When Co<sub>3</sub>Rh<sub>3</sub>Pt<sub>2</sub> (Pmm2) is calculated with PBEsol, the density of states within about 0.2 eV of the Fermi energy is 1.186 states/eV per atom, the spin polarization near the Fermi level is -17.02 % and the highest spin moment of any atom is 1.947 μB. When IrRh3 (Pm-3m) is calculated with PBEsol, the density of states within about 0.2 eV of the Fermi energy is 1.243 states/eV per atom, the average band velocity magnitude at E<sub>F</sub> is 4.889 10⁵ m/s, the polycrystalline shear modulus in the Voigt-Reuss-Hill approximation is 188.9 GPa, the isotropic Young's modulus in the Voigt–Reuss–Hill (VRH) scheme is 472.7 GPa, the stiffness matrix element C11 is 508.6 GPa and the stiffness matrix element C12 is 220.4 GPa. We ran HSE06 on TiRuAl<sub>3</sub> (P3m1) and found that its density of states within about 0.2 eV of the Fermi energy is 0.306 states/eV per atom. When Ag<sub>3</sub>CuAl<sub>2</sub> (Amm2) (at the lattice parameters of Ag<sub>3</sub>CuIn<sub>2</sub>) is calculated with AM05, the density of states within about 0.2 eV of the Fermi energy is 0.281 states/eV per atom.